Mg$_2$CdTeSe$_2$ (space group Cc, #9) / SevenNet-0 (machine-learned potential) / incompressibility 40 GPa